Computed values

When a surface Ge atom (bonded to 3 Ge, and to F of the adsorbate; 0.5 Å below the adsorbate-free surface's top heavy atom) beside reacted NF3 (split into F2N (on Ge) and F (on Ge)) on clean Ge(100)-p(2×2) with buckled dimers (areal coverage of 0.78 per square nanometer) is calculated with PBEsol ΔSCF on r²SCAN+rVV10 geometries (remark: a 3p hole stands in for the 3d one; other products may be lower), the E_B(Ge 3d5/2) (adsorbate-free surface E_vac = 0, calibrated to one experimental line) is 34.51 eV and the Ge 3d5/2 chemical shift referenced to the substrate's own Ge 3d5/2 line is 0.69 eV.